Simulation summary

1. Ge1 In1 N3 Zn1 [P61]: r2SCAN volumetric mass density 6.47 g/cc, energy relative to the most stable decomposition products 42 meV/atom, E_coh per atom 3.90 eV/atom